an isolated slab with 8 metal-atom layers built from bulk ferroelectric Pca21 Hf0.5Zr0.5O2 in the (101) orientation ([001] polar axis, Hf and Zr on alternating atomic planes, adsorption of 2 H2O per face plus transfer of 1 H⁺ from the positive to the negative face in each 37 Å² cell) was studied in r2SCAN+rVV10 (remark: not checked against measurements; sensitive to the arrangement of H), where its vacuum level difference between the polar faces (positive minus negative) equals 1.26 eV and its ionisation energy minus that of the adsorbate-free film (taken from the bulk valence band edge, mean of both sides) equals -0.51 eV.
an isolated slab with 8 metal-atom layers built from bulk ferroelectric Pca21 HfO2 in the (011) orientation (c-axis polarization, 3 HCl added to each side of the slab, in-plane cell area 37 Å²) was studied in r2SCAN+rVV10 (remark: not checked against measurements; it may have no barrier to the lower form; sensitive to the arrangement of H; only metastable), where its vacuum level difference between the polar faces (positive minus negative) equals -0.58 eV.
Within r2SCAN+rVV10, a freestanding ZrO2 thin film with (111) surfaces and 5 cation layers derived from the cubic P-43m structure (at -6% biaxial strain, bare, held to its symmetry) (remark: not checked against measurements; keeps its phase only while its symmetry is held) is found to have a vacuum level difference between the polar faces (positive minus negative) of -0.18 eV.
a freestanding ZnO thin film with (0001) orientation and 4 cation layers derived from the wurtzite structure (P63mc) (2×2 in-plane supercell, A = 36 Å², 2 OH⁻ added to the positive termination and an equal number of H⁺ to the negative one) was studied in PBEsol on r2SCAN+rVV10 geometries (remark: not checked against measurements; sensitive to the arrangement of H), where its vacuum level difference between the polar faces (positive minus negative) equals -0.63 eV.